- 4H-carborundum, S at the Si position (S_Si), 4H, q = 0, Cs symmetry: RPBE at r2SCAN's lattice interatomic distance d_S–C from the defect S, averaged over 3 adjacent C atoms 1.818 Å